Relaxed structures from a DFT study of interstitial Na at the perfect screw dislocation in ZnTe (F-43m)

They can include metastable forms and reference structures, such as a clean host or a free molecule. Learned potentials proposed many of the starting structures, and made any amorphous part.

The defect in the dipole's cell (NaTe288Zn288, charge +3), relaxed in r2SCAN:
577
Lattice="22.9788 -21.1906 2.1604 22.2197 21.1906 -2.162 0 0 17.2967" pbc="T T T"
Te 14.883 10.07 -0.911
Zn 32.422 11.102 -0.944
Te 29.911 10.25 -0.767
Zn 17.388 10.932 -0.767
Te 17.392 13.584 -0.824
Zn 29.876 7.625 -0.748
Zn 27.393 14.598 -0.663
Te 19.921 6.554 -0.592
Te 27.411 6.682 -0.587
Zn 22.403 7.467 -0.554
Te 22.41 10.112 -0.636
Zn 24.894 11.037 -0.641
Te 24.902 13.684 -0.604
Zn 19.888 14.468 -0.645
Te 19.867 17.117 -0.547
Zn 19.941 3.908 -0.398
Zn 22.338 18.048 -0.441
Te 22.208 20.71 -0.163
Zn 25.063 0.459 0.008
Te 30.059 -0.419 0.051
Zn 17.658 0.363 0.053
Te 15.214 -0.561 0.161
Zn 22.722 -3.127 0.333
Te 27.775 -3.949 0.429
Te 6.094 3.152 0.353
Zn 30.274 -3.095 0.518
Zn 15.243 -3.172 0.577
Zn 8.549 4.096 0.643
Zn 38.64 3.806 0.739
Te 32.834 -7.494 0.835
Te 8.583 6.719 0.764
Zn 12.747 -6.649 1.004
Te 12.75 -4.023 0.997
Te 38.139 -0.531 0.999
Te 11.109 10.139 1.004
Zn 35.352 -6.689 1.107
Te 35.396 -4.026 1.074
Te 36.078 3.076 1.114
Zn 11.118 7.482 1.117
Zn 35.771 0.435 1.207
Zn 33.677 7.583 1.155
Te 33.692 10.21 1.183
Zn 13.625 10.961 1.217
Te 10.218 -7.452 1.291
Zn 37.902 -3.113 1.282
Zn 16.139 14.448 1.315
Te 13.675 2.939 1.404
Te 16.151 6.522 1.422
Te 31.159 6.759 1.387
Te 18.642 10.081 1.425
Zn 28.65 11.109 1.417
Zn 31.068 4.153 1.457
Zn 18.642 7.424 1.537
Te 26.165 10.184 1.514
Zn 21.139 10.969 1.512
Te 21.143 13.62 1.522
Te 28.669 13.749 1.473
Zn 7.669 -3.076 1.557
Zn 16.162 3.856 1.619
Te 23.676 6.609 1.62
Zn 26.146 7.544 1.577
Zn 23.63 14.541 1.562
Te 5.157 -3.941 1.658
Te 28.664 3.154 1.745
Te 23.604 17.196 1.703
Te 21.226 3.034 1.799
Zn 23.686 3.97 1.802
Na 42.007 1.058 1.907
Te 7.424 -0.411 1.976
Zn 2.466 0.461 2.058
Te 18.917 -0.527 2.24
Te 26.346 -0.444 2.197
Zn 13.818 0.31 2.217
Zn 21.368 0.403 2.172
Zn 28.762 0.545 2.161
Te 21.563 -18.18 2.504
Zn 24.076 -17.226 2.485
Te 24.003 -3.999 2.518
Zn 18.981 -3.164 2.541
Zn 9.688 0.693 2.454
Zn 4.827 4.034 2.528
Zn 26.481 -3.087 2.551
Te 24.033 -14.586 2.657
Zn 18.987 -13.768 2.743
Zn 26.53 -13.658 2.706
Zn 21.515 -10.209 2.742
Te 21.526 -7.562 2.706
Zn 24.014 -6.649 2.681
Te 16.506 -4.068 2.729
Te 19.016 -11.123 2.835
Te 26.543 -11.011 2.758
Te 29.063 -7.452 2.798
Zn 16.512 -6.701 2.85
Te 31.614 -3.907 2.756
Te 9.855 3.254 2.834
Zn 29.041 -10.108 2.879
Te 39.856 2.996 2.922
Te 16.497 -14.713 2.952
Zn 31.575 -6.59 2.95
Zn 14 -10.181 3.091
Te 14.008 -7.549 3.13
Zn 11.511 -3.076 3.189
Zn 34.139 -3.14 3.202
Zn 39.196 0.297 3.22
Te 36.605 -7.572 3.299
Zn 34.915 4.093 3.3
Te 12.382 6.576 3.333
Te 34.941 6.703 3.288
Te 34.431 -0.456 3.356
Te 14.883 10.08 3.411
Zn 32.427 11.096 3.381
Zn 8.959 -6.555 3.494
Te 39.123 -4.094 3.458
Te 11.646 -0.485 3.464
Zn 12.433 3.92 3.456
Zn 14.898 7.422 3.543
Te 17.379 13.62 3.523
Te 8.978 -3.904 3.647
Te 32.378 3.313 3.599
Zn 29.889 7.609 3.575
Te 29.918 10.238 3.556
Zn 17.382 10.958 3.565
Te 19.921 6.555 3.718
Te 27.42 6.676 3.737
Te 22.411 10.115 3.676
Zn 24.895 11.039 3.676
Te 24.904 13.687 3.707
Zn 19.888 14.468 3.684
Zn 27.396 14.6 3.655
Zn 41.596 -3.228 3.793
Zn 32.227 0.764 3.767
Te 17.468 2.985 3.843
Zn 22.402 7.469 3.764
Te 19.868 17.12 3.806
Zn 3.875 -3.081 3.851
Zn 19.94 3.909 3.919
Zn 27.401 4.045 3.898
Zn 22.351 18.038 3.894
Te 24.96 3.086 3.986
Te 3.713 -0.436 4.185
Zn 6.157 0.537 4.181
Te 22.251 20.688 4.239
Te 41.539 -0.596 4.326
Zn 44.021 0.375 4.28
Zn 25.087 0.457 4.328
Te 22.638 -0.485 4.36
Te 30.048 -0.416 4.376
Zn 17.654 0.362 4.375
Te 15.211 -0.562 4.484
Te 25.328 -18.102 4.616
Te 20.251 -4.041 4.714
Zn 22.726 -3.124 4.655
Te 6.087 3.149 4.674
Zn 20.261 -17.194 4.789
Zn 22.782 -13.712 4.836
Te 27.783 -3.945 4.754
Zn 30.284 -3.088 4.841
Te 20.252 -14.595 4.906
Te 27.795 -14.519 4.868
Te 22.781 -11.068 4.9
Zn 25.278 -10.153 4.912
Te 25.291 -7.503 4.857
Zn 20.267 -6.682 4.864
Zn 27.783 -6.604 4.932
Zn 15.243 -3.173 4.9
Zn 17.769 -10.217 5.014
Te 17.776 -7.581 4.999
Zn 8.544 4.094 4.965
Zn 15.255 -13.717 5.142
Zn 30.289 -13.616 5.061
Te 30.305 -10.973 5.065
Zn 38.642 3.992 5.114
Te 8.581 6.718 5.086
Te 15.263 -11.082 5.219
Te 32.836 -7.488 5.16
Zn 32.826 -10.154 5.284
Zn 12.748 -6.65 5.327
Te 12.75 -4.024 5.32
Te 11.112 10.141 5.327
Zn 35.354 -6.689 5.433
Te 35.39 -4.02 5.399
Zn 11.118 7.482 5.44
Te 38.019 -0.515 5.492
Zn 35.659 0.557 5.53
Te 36.09 3.153 5.458
Zn 33.684 7.582 5.493
Te 33.694 10.21 5.515
Zn 13.63 10.963 5.542
Te 10.22 -7.457 5.615
Zn 37.901 -3.17 5.57
Te 13.674 2.936 5.726
Te 16.151 6.516 5.741
Te 31.167 6.754 5.721
Te 18.653 10.059 5.728
Zn 28.65 11.108 5.733
Zn 16.123 14.514 5.661
Zn 31.083 4.147 5.794
Te 26.165 10.183 5.831
Zn 21.146 10.958 5.831
Te 21.159 13.608 5.834
Te 28.671 13.749 5.791
Zn 7.674 -3.076 5.872
Zn 16.16 3.851 5.941
Te 23.675 6.607 5.936
Zn 18.646 7.406 5.852
Zn 26.145 7.543 5.894
Zn 23.646 14.528 5.882
Te 5.162 -3.94 5.969
Te 23.634 17.181 6.021
Te 21.224 3.035 6.118
Te 28.675 3.157 6.078
Zn 23.685 3.968 6.119
Te 7.426 -0.411 6.277
Zn 2.492 0.465 6.396
Te 26.361 -0.437 6.528
Zn 13.816 0.307 6.541
Zn 21.367 0.405 6.486
Zn 40.255 0.435 6.534
Zn 28.781 0.55 6.497
Te 18.917 -0.526 6.56
Te 21.567 -18.17 6.843
Zn 24.063 -17.214 6.8
Te 24.005 -3.993 6.841
Zn 9.693 0.69 6.756
Zn 18.982 -3.164 6.863
Zn 26.482 -3.081 6.871
Zn 4.823 4.033 6.851
Te 24.04 -14.576 6.984
Zn 26.536 -13.653 7.03
Te 21.531 -7.55 7.029
Zn 24.02 -6.641 7.003
Zn 18.998 -13.728 7.119
Te 26.548 -11.006 7.081
Zn 21.525 -10.194 7.069
Te 29.071 -7.446 7.122
Te 16.507 -4.068 7.052
Te 31.633 -3.893 7.087
Te 40.009 3.022 7.108
Te 19.023 -11.091 7.166
Zn 29.046 -10.103 7.203
Zn 16.514 -6.7 7.174
Te 9.854 3.251 7.153
Te 16.475 -14.579 7.309
Zn 31.582 -6.582 7.277
Zn 14.002 -10.179 7.418
Te 14.009 -7.547 7.455
Zn 11.513 -3.076 7.512
Zn 34.168 -3.142 7.543
Te 36.608 -7.563 7.627
Te 34.941 6.7 7.637
Zn 34.918 4.084 7.668
Te 12.38 6.569 7.655
Te 14.884 10.065 7.731
Zn 32.424 11.103 7.707
Zn 8.96 -6.555 7.815
Te 11.642 -0.485 7.787
Te 34.579 -0.464 7.773
Zn 12.432 3.915 7.778
Te 17.407 13.566 7.801
Te 39.081 -3.988 7.853
Te 32.393 3.287 7.943
Zn 14.897 7.408 7.865
Zn 29.88 7.622 7.892
Te 29.913 10.248 7.879
Zn 17.394 10.912 7.865
Te 8.979 -3.903 7.966
Te 19.92 6.55 8.041
Te 22.415 10.102 7.994
Zn 24.898 11.029 7.999
Te 24.914 13.676 8.029
Zn 19.902 14.453 7.992
Zn 27.403 14.597 7.977
Zn 41.597 -3.204 8.137
Te 27.413 6.682 8.059
Zn 22.404 7.458 8.085
Te 19.912 17.109 8.094
Zn 3.898 -3.083 8.168
Zn 32.333 0.731 8.194
Te 17.468 2.983 8.166
Zn 19.94 3.905 8.242
Zn 27.393 4.051 8.218
Zn 22.388 18.051 8.2
Te 24.953 3.091 8.307
Te 3.759 -0.437 8.501
Zn 6.193 0.54 8.496
Te 22.299 20.699 8.49
Te 41.495 -0.548 8.575
Zn 43.967 0.427 8.577
Zn 25.07 0.461 8.641
Te 22.627 -0.484 8.679
Te 30.095 -0.408 8.708
Zn 17.656 0.361 8.697
Te 15.212 -0.563 8.806
Te 25.326 -18.098 8.933
Te 20.251 -4.037 9.038
Zn 22.725 -3.122 8.977
Te 6.09 3.149 8.996
Zn 20.294 -17.254 9.069
Te 27.779 -3.942 9.075
Te 20.286 -14.618 9.227
Te 27.796 -14.52 9.192
Zn 22.786 -13.701 9.163
Te 22.788 -11.059 9.225
Zn 25.283 -10.148 9.236
Te 25.291 -7.499 9.18
Zn 20.268 -6.678 9.19
Zn 15.243 -3.174 9.225
Zn 30.274 -3.085 9.16
Te 17.776 -7.571 9.327
Zn 27.783 -6.603 9.253
Zn 8.546 4.089 9.287
Zn 30.288 -13.621 9.384
Te 30.302 -10.978 9.389
Zn 17.772 -10.205 9.351
Zn 38.747 3.9 9.361
Te 8.578 6.712 9.41
Zn 15.242 -13.676 9.515
Te 32.828 -7.501 9.487
Te 15.258 -11.052 9.565
Zn 32.822 -10.168 9.608
Te 12.749 -4.023 9.645
Zn 12.747 -6.649 9.653
Te 11.102 10.121 9.652
Zn 35.348 -6.725 9.77
Te 35.378 -4.052 9.759
Te 36.171 3.096 9.778
Zn 11.115 7.466 9.765
Zn 33.671 7.593 9.819
Te 33.688 10.219 9.843
Te 10.218 -7.451 9.941
Zn 13.622 10.922 9.868
Zn 35.717 0.524 10.02
Te 31.153 6.768 10.038
Zn 16.172 14.283 9.989
Zn 37.906 -3.339 10.114
Te 13.675 2.933 10.05
Zn 31.065 4.165 10.105
Te 16.149 6.512 10.066
Te 18.649 10.054 10.057
Zn 21.147 10.937 10.147
Zn 28.647 11.111 10.061
Te 21.17 13.583 10.14
Te 28.668 13.752 10.121
Zn 7.685 -3.076 10.194
Zn 18.645 7.403 10.176
Zn 26.142 7.545 10.221
Te 26.162 10.185 10.161
Zn 23.652 14.521 10.199
Te 5.175 -3.943 10.291
Zn 16.161 3.848 10.265
Te 23.672 6.61 10.265
Te 23.652 17.172 10.33
Te 21.222 3.035 10.443
Te 28.663 3.159 10.395
Zn 23.682 3.97 10.445
Te 7.449 -0.41 10.597
Zn 2.53 0.471 10.695
Te 26.335 -0.442 10.837
Zn 21.367 0.405 10.813
Zn 40.431 0.445 10.781
Zn 28.747 0.547 10.795
Te 38 -0.701 10.935
Te 18.917 -0.525 10.885
Zn 13.822 0.305 10.867
Zn 24.078 -17.212 11.13
Zn 9.711 0.692 11.078
Te 21.588 -18.146 11.167
Te 24 -3.995 11.165
Zn 18.982 -3.162 11.189
Zn 26.478 -3.084 11.195
Zn 4.833 4.034 11.178
Te 24.047 -14.572 11.308
Zn 24.017 -6.644 11.328
Zn 19.018 -13.75 11.422
Zn 26.539 -13.654 11.356
Te 26.544 -11.009 11.406
Zn 21.523 -10.198 11.393
Te 21.529 -7.553 11.354
Te 29.052 -7.46 11.447
Te 16.506 -4.065 11.379
Te 31.576 -3.931 11.409
Te 40.05 2.99 11.423
Te 19.026 -11.107 11.489
Zn 29.04 -10.114 11.528
Zn 16.513 -6.696 11.503
Te 9.856 3.252 11.478
Te 16.503 -14.645 11.61
Zn 31.56 -6.614 11.604
Zn 13.995 -10.167 11.76
Te 14.006 -7.538 11.787
Zn 11.513 -3.077 11.839
Zn 34.084 -3.19 11.866
Te 34.943 6.688 11.941
Te 36.607 -7.614 11.954
Te 34.236 -0.476 11.985
Zn 34.945 4.075 11.968
Te 12.379 6.565 11.982
Zn 32.419 11.106 12.035
Zn 8.958 -6.55 12.143
Te 11.652 -0.487 12.115
Zn 12.432 3.912 12.103
Te 14.882 10.052 12.063
Te 39.225 -4.27 12.179
Zn 14.896 7.399 12.193
Zn 29.876 7.621 12.221
Te 29.909 10.248 12.206
Zn 17.399 10.875 12.219
Te 17.421 13.516 12.182
Te 8.978 -3.899 12.298
Te 32.377 3.349 12.256
Te 22.408 10.111 12.328
Zn 24.892 11.036 12.327
Zn 19.922 14.395 12.304
Zn 27.394 14.6 12.307
Zn 41.673 -3.249 12.437
Zn 32.091 0.828 12.443
Te 19.918 6.552 12.369
Te 27.41 6.68 12.385
Zn 22.4 7.466 12.414
Te 24.903 13.684 12.363
Te 19.953 17.032 12.391
Zn 3.912 -3.083 12.488
Te 17.468 2.984 12.492
Zn 27.388 4.049 12.544
Zn 22.407 18.014 12.514
Te 24.95 3.089 12.633
Zn 19.939 3.907 12.568
Te 41.694 -0.596 12.777
Te 3.785 -0.435 12.81
Zn 6.215 0.542 12.815
Te 22.387 20.666 12.771
Zn 44.112 0.425 12.854
Te 22.628 -0.484 13.006
Te 29.974 -0.431 13.037
Zn 17.659 0.362 13.024
Zn 25.075 0.459 12.971
Te 15.216 -0.561 13.134
Te 25.34 -18.096 13.261
Zn 22.723 -3.124 13.303
Te 6.097 3.15 13.324
Zn 20.33 -17.259 13.387
Te 20.248 -4.041 13.363
Te 27.764 -3.95 13.404
Te 27.798 -14.52 13.518
Zn 22.787 -13.704 13.485
Te 22.786 -11.062 13.549
Te 25.285 -7.503 13.506
Zn 20.265 -6.683 13.515
Zn 30.263 -3.105 13.502
Te 20.29 -14.624 13.551
Zn 25.279 -10.152 13.561
Zn 27.775 -6.609 13.583
Zn 15.243 -3.172 13.551
Zn 8.55 4.092 13.615
Zn 30.289 -13.625 13.71
Te 30.298 -10.984 13.715
Zn 17.771 -10.22 13.67
Te 17.775 -7.583 13.651
Zn 38.716 3.86 13.686
Te 8.582 6.715 13.736
Zn 15.258 -13.72 13.815
Te 32.817 -7.517 13.808
Te 37.93 -0.706 13.792
Te 15.264 -11.085 13.88
Zn 32.818 -10.179 13.934
Zn 12.745 -6.646 13.984
Te 35.348 -4.081 14.04
Te 12.749 -4.021 13.974
Te 11.106 10.128 13.977
Zn 35.336 -6.747 14.082
Zn 35.56 0.491 14.09
Te 36.124 3.07 14.087
Zn 11.117 7.473 14.091
Zn 33.677 7.583 14.136
Zn 37.889 -3.388 14.226
Te 33.691 10.21 14.16
Zn 13.625 10.942 14.191
Te 10.215 -7.449 14.268
Zn 16.132 14.433 14.282
Te 13.674 2.935 14.377
Zn 31.056 4.173 14.446
Te 16.151 6.511 14.396
Te 31.153 6.774 14.368
Te 18.657 10.043 14.405
Zn 28.644 11.112 14.387
Te 28.664 13.753 14.447
Zn 7.674 -3.073 14.528
Zn 18.649 7.395 14.513
Zn 26.14 7.546 14.547
Te 26.159 10.187 14.486
Zn 21.147 10.952 14.489
Te 21.157 13.6 14.499
Zn 23.64 14.529 14.539
Te 5.163 -3.939 14.627
Zn 16.161 3.848 14.592
Te 23.67 6.611 14.591
Te 28.657 3.159 14.722
Te 23.625 17.182 14.687
Te 21.22 3.037 14.771
Zn 23.68 3.971 14.772
Te 7.428 -0.408 14.943
Zn 40.399 0.352 14.886
Zn 2.589 0.473 15.019
Zn 21.367 0.406 15.139
Te 18.917 -0.526 15.212
Te 26.325 -0.443 15.18
Zn 13.819 0.308 15.19
Zn 28.733 0.551 15.159
Zn 9.693 0.692 15.423
Te 21.601 -18.164 15.496
Zn 24.08 -17.211 15.455
Te 23.995 -4 15.492
Zn 18.982 -3.164 15.514
Zn 26.471 -3.087 15.527
Zn 4.835 4.039 15.504
Te 24.048 -14.573 15.632
Zn 19.009 -13.767 15.74
Zn 26.54 -13.652 15.681
Te 26.545 -11.007 15.731
Zn 21.517 -10.207 15.717
Te 21.524 -7.561 15.68
Zn 24.012 -6.649 15.655
Te 16.506 -4.069 15.703
Te 31.608 -3.916 15.731
Te 39.986 2.875 15.737
Te 19.02 -11.122 15.812
Te 29.06 -7.454 15.771
Zn 16.512 -6.701 15.824
Te 9.856 3.254 15.807
Te 16.498 -14.682 15.927
Zn 29.042 -10.109 15.853
Zn 31.571 -6.599 15.927
Zn 14.002 -10.186 16.075
Te 14.009 -7.553 16.108
Zn 34.136 -3.162 16.185
Zn 11.509 -3.074 16.165
Te 36.601 -7.593 16.273
Te 34.456 -0.482 16.301
Zn 34.914 4.066 16.277
Te 12.382 6.572 16.307
Te 34.942 6.681 16.259
Te 39.124 -4.112 16.442
Te 11.649 -0.484 16.439
Zn 12.433 3.917 16.429
Zn 8.954 -6.549 16.469
Zn 14.898 7.415 16.517
Te 8.975 -3.898 16.625
Te 32.375 3.299 16.566
Zn 41.657 -3.302 16.667
Zn 32.249 0.746 16.731
Zn 3.888 -3.085 16.826
Te 17.469 2.985 16.819
Te 41.588 -0.721 16.916
Zn 27.388 4.051 16.87
Zn 44.013 0.291 17.015
Te 24.95 3.089 16.959
Te 3.75 -0.438 17.175
Zn 6.185 0.54 17.165
Te 22.622 -0.488 17.334
Te 25.343 -18.098 17.588
Zn 20.25 -17.31 17.69
Te 20.248 -4.044 17.688
Te 27.8 -14.516 17.843
Zn 22.767 -13.724 17.803
Te 25.286 -7.508 17.83
Zn 20.263 -6.686 17.839
Te 20.268 -14.663 17.868
Te 22.778 -11.078 17.873
Zn 25.273 -10.158 17.885
Zn 27.778 -6.609 17.905
Zn 30.292 -13.616 18.035
Te 30.305 -10.974 18.039
Zn 17.767 -10.223 17.989
Te 17.773 -7.586 17.974
Zn 15.259 -13.74 18.136
Te 15.265 -11.101 18.201
Zn 32.825 -10.158 18.257
